Task: estimate the r²SCAN result for the C-B pair (C$_{N}$–B$_{N}$) in hexagonal boron nitride (at the experimental lattice parameters, charge state -1).
Answer: net Bader charge of one boron atom located 1.0 Å from the centre of the defect 1.25 e, net Bader charge of one boron atom located 1.2 Å from the centre of the defect 0.67 e, net Bader charge of one boron atom located 1.9 Å from the centre of the defect 2.12 e, net Bader charge of one boron atom located 2.0 Å from the centre of the defect 1.00 e, N Bader charge averaged over 2 atoms located 2.3 Å from the center of the defect -2.23 e and net Bader charge of one boron atom located 2.6 Å from the centre of the defect 2.09 e